Computed values

At the PBEsol level, monoclinic ZrSi2O6 (No. 5) (+3.6% uniaxial deformation along [010], cell otherwise fixed) shows an energy relative to the unstrained structure of 2.511 meV/atom and a σ_uniaxial (tensile > 0) of 1.645 GPa.
According to PBE, hexagonal Ni8SiGe3 (No. 187) (at p = 4 GPa) has a lattice parameter a of 3.976 Å, a unit cell dimension c of 10.06 Å, a ρ_calc of 8.624 g cm⁻³, a mean nearest-neighbour (NN) spacing of 2.361 Å, a minimum first-shell distance around Ni of 2.296 Å and a longest Ni–X distance (X = first-shell neighbor) of 2.657 Å.
At the PBEsol level, orthorhombic Mg2CrWO8 (No. 38) shows a conduction-band effective mass of 3.16 mₑ.
According to PET-OMAD-S (machine-learned potential), Cd6SeTe5 (P2/m) (remark: without LO-TO splitting) has a highest optical phonon frequency at Γ of 141 cm-1.